formula, system, functional, remark, result
amorphous InGaZnO4 quenched at 270 K/ps, "O atom (neighbours Ga at 1.81 Å (which has 4 O), In at 2.07 Å (5 O), In at 2.14 Å (4 O); 4.47 Å from the defect) at an O vacancy holding one H (charge 0; as H on metal; the missing O was bonded to 2 In and 1 Zn; nearest metals In at 2.0 Å, Zn at 2.1 Å, In at 2.6 Å, Ga at 3.2 Å and Ga at 3.3 Å)", HSE06 on r2SCAN geometries, a learned potential made the glass; it may ionize in a larger cell; this form is never the stable one in HSE06, s-orbital spin population in the atom's PAW sphere 0.008 electrons; p-electron spin moment of the atom within its PAW sphere 0.034 electrons
amorphous phase of In-Ga-Zn-O with 1:1:4 cation stoichiometry, "O atom (neighbours Ga at 1.83 Å (which has 4 O), Zn at 1.99 Å (4 O), In at 2.08 Å (3 O); 3.24 Å from the defect) at an O vacancy holding one H (charge 0; as H on metal; the missing O was bonded to 1 Ga and 2 Zn; nearest metals Ga at 1.9 Å, Zn at 2.0 Å, Zn at 2.3 Å, In at 2.8 Å and Zn at 3.5 Å)", HSE06 on r2SCAN geometries, a learned potential made the glass; it may ionize in a larger cell; this form is never the stable one in HSE06, s-orbital spin population in the atom's PAW sphere 0.009 electrons; p-electron spin moment of the atom within its PAW sphere 0.062 electrons
amorphous phase of In-Ga-Zn-O with 4:2:3 cation stoichiometry, "H atom (neighbours In at 2.08 Å (which has 4 O), In at 2.13 Å (5 O), In at 2.15 Å (5 O); nearest O at 2.58 and 2.73 Å) at an O vacancy holding one H (charge 0; as H on metal; the missing O was bonded to 3 In; nearest metals In at 2.0 Å, In at 2.0 Å, In at 2.3 Å, Zn at 2.8 Å and Zn at 3.0 Å)", LAK on r2SCAN geometries, a learned potential made the glass; it may ionize in a larger cell; this form is never the stable one in HSE06, s-orbital spin population in the atom's PAW sphere 0.033 electrons
amorphous phase of In-Ga-Zn-O with 1:3:2 cation stoichiometry, "H atom (neighbours Ga at 1.58 Å (which has 4 O), Zn at 2.09 Å (4 O); nearest O at 2.66 and 2.70 Å) at an O vacancy with one H 3.6 Å away (charge 0; as H on metal; the missing O was bonded to 1 Ga and 3 Zn; the metals nearest to the vacant site are Zn at 1.4 Å, Ga at 1.8 Å, Ga at 3.2 Å, Zn at 3.4 Å and Ga at 3.6 Å)", DFT (r2SCAN), a learned potential made the glass; this form is never the stable one in HSE06, s-orbital spin population in the atom's PAW sphere 0.000 electrons
amorphous phase of In-Ga-Zn-O with 5:1:3 cation stoichiometry, "H atom (neighbours Zn at 1.62 Å (which has 3 O), Zn at 1.68 Å (3 O); nearest O at 2.51 and 2.55 Å) at an O vacancy holding one H (charge 0; as H on metal; the missing O was bonded to 1 Ga and 2 Zn; nearest metals Zn at 1.6 Å, Zn at 2.0 Å, Ga at 2.3 Å, In at 3.1 Å and Ga at 3.4 Å)", DFT (r2SCAN), a learned potential made the glass; it may ionize in a larger cell; this form is never the stable one in HSE06, s-orbital spin population in the atom's PAW sphere 0.003 electrons
amorphous phase of In-Ga-Zn-O with 1:4:1 cation stoichiometry, "Ga atom (neighbours O at 1.83, 1.85, 1.89 and 1.94 Å; nearest metal Ga at 3.13 Å; 4.45 Å from the defect) at an O vacancy (charge +1; the missing O was bonded to 2 Ga and 1 Zn; nearest metals Ga at 1.7 Å, Ga at 2.5 Å, Zn at 2.6 Å, Ga at 2.9 Å and Ga at 3.5 Å)", HSE06 on r2SCAN geometries, a learned potential made the glass; it may ionize in a larger cell; this form is never the stable one in HSE06, s-orbital spin population in the atom's PAW sphere 0.008 electrons; p-electron spin moment of the atom within its PAW sphere 0.006 electrons; local d spin magnetization in the PAW sphere 0.001 electrons
amorphous phase of In-Ga-Zn-O with 2:3:1 cation stoichiometry, "In atom (neighbours O at 2.05, 2.07, 2.18 and 2.29 Å; nearest metal Zn at 3.18 Å; 2.23 Å from the defect) with the most spin in its sphere at an O vacancy with one H 3.4 Å away (charge 0; as H on metal; the missing O was bonded to 2 In and 2 Ga; the metals nearest to the vacant site are In at 2.2 Å, In at 2.3 Å, Zn at 2.4 Å, In at 2.7 Å and Ga at 3.2 Å)", LAK on r2SCAN geometries, a learned potential made the glass; this form is never the stable one in HSE06, s-orbital spin population in the atom's PAW sphere 0.087 electrons; p-electron spin moment of the atom within its PAW sphere 0.055 electrons; local d spin magnetization in the PAW sphere 0.000 electrons
amorphous ternary oxide containing indium and zinc in a mole ratio of 1 to 1, "O atom (neighbours Zn at 1.99 Å (which has 4 O), Zn at 2.01 Å (4 O), In at 2.01 Å (3 O); 3.89 Å from the defect) at an O vacancy holding one H (charge 0; as H on metal; the missing O was bonded to 1 In and 2 Zn; nearest metals Zn at 1.6 Å, In at 2.1 Å, Zn at 2.3 Å, In at 2.9 Å and Zn at 3.4 Å)", DFT (r2SCAN), a learned potential made the glass; this form is never the stable one in HSE06, s-orbital spin population in the atom's PAW sphere 0.002 electrons; p-electron spin moment of the atom within its PAW sphere 0.063 electrons